Calculated properties

1. NbRbCsI6 (F-43m, cubic): r2SCAN+rVV10 (remark: doubtful: it includes the strain energy of another functional's geometry) energy of mixing ΔE_mix (reference states: Cs2NbI6 and Rb2NbI6, both in space group Fm-3m) 0.652 meV per atom